DFT results

crystal, symmetry, case, method, remark, result
Mg3Zn8Al, R3m, -, DFT-HSE06, -, formation energy -0.05 eV/atom
rocksalt titanium nitride, -, "Pd_Ti, 1/27 substitution", DFT-PBEsol, -, substitution energy 6.37 eV
bismuth oxyselenide (Bi2O2Se), No. 15, "(100) surface plane, thickness t = 8.3 Å", HISS+SOC, -, theoretical band gap 2.43 eV
HfZr5NbN7, No. 160, "neutral Hf_Zr (site 4 of 5), 42-atom supercell", r2SCAN+SOC, -, density of states within about 0.4 eV of the Fermi level 0.328 states/eV per atom
V2Co3NiSi6, R3m, "neutral Co vacancy (site 3 of 3), 36-atom cell, from the pure elements", DFT-HSE06, doubtful: it includes the strain energy of another functional's geometry, formation energy 1.93 eV
NbMoSi2C4, No. 156, "Sb_Si (site 1 of 2), 1/8 substitution", rev-vdW-DF2, doubtful: it includes the strain energy of another functional's geometry, substitution energy 3.22 eV
CdGa4P4S, Cm, "Hg substituting for Ga (site 2 of 4), 1 in 12", MACE-MPA-0 (machine-learned potential), -, substitution energy 1.53 eV
TaRh2(001) slab, No. 141, thickness t = 12.0 Å, r2SCAN+SOC, -, work function 4.80 eV
KLi2Sb, -, "(010) film, about 14 Å thick (on the ordered crystal's own axes), with In for the outermost Li", DFT (LDA), -, electron affinity 3.69 eV
BaYCu2Ge2, No. 164, -, DFT-HSE06, -, density of states within about 0.4 eV of the Fermi level 0.332 states/eV per atom
Sc5GeS4, No. 87, -, DFT (LDA), -, density of states within about 0.2 eV of the Fermi level 0.452 states/eV per atom
SrCa2Pd2, No. 127, "Au_Pd, 1/12 substitution", PET-OMat-S (machine-learned potential), -, substitution energy -0.35 eV